DFT results

Compound; Case; Theory; Remark; Result
clean InN(000-1)-(2×2) surface with In adatoms; reaction AlCH3(g) → AlCH3* (adsorption of a growth species), slab model with a 1.30 nm² lateral cell; rev-vdW-DF2//r2SCAN+rVV10; "not checked against measurements; a bond of the slab itself opens"; adsorption energy (negative if bound) -5.53 eV
one HF molecule on free-standing monolayer 1H-MoS2 with a vacancy of one Mo and three of its S neighbours (cut from the upper face); -; HSE06-D3(BJ) on r2SCAN+rVV10 geometries; "r2SCAN+rVV10 missed its lab check on the few such cases measured; the defect has reconstructed, with an atom moved to another site; the molecule can also react with the sheet"; adsorption energy (in its physisorption well on the upper side, negative if bound) -0.192 eV